Computed values

polar Pca2₁ Hf0.75Zr0.25O2 containing Gd on 6.25% of cation sites together with compensating O-site vacancies on 1.56% of O sites, zero pressure, single Hf23Zr7Gd2O63 SQS realization, uniform (no nucleation or domain walls) switching via Pbcm with through-plane O displacement past the cations / DFT-LDA (remark: the same calculation in r2SCAN+rVV10 missed its lab check; real films switch at far lower fields) / intrinsic coercive field from the path's steepest slope (forward) 18.7 MV/cm / intrinsic coercive field from the path's steepest slope (backward) 17.6 MV/cm